[r2SCAN+U] Mn3Cr(PO4)4 in P1: volume = 11 A^3/atom
[HSE06+D3] monoclinic Ga3SiCN3 in Pm, #6: theoretical energy band gap = 4.0 eV
[r2SCAN+D4] orthorhombic NbOF3 in P212121, #19: ρ = 4.21 g/cm3, signed distance to the hull of all other phases (positive above) = -20 meV/atom
[r2SCAN meta-GGA] tetragonal Ca5Ge3 in I4/mcm, #140, wavelength: 190, thickness: 10: integrated solar absorptance A_sol of an optically flat surface = 57 %, visible light transmittance of a film 10 nm thick = 22 %, hyperbolic window width ΔE = 0.00 eV, difference in reflectivity between polarization directions at a wavelength of 190 nm = 1 points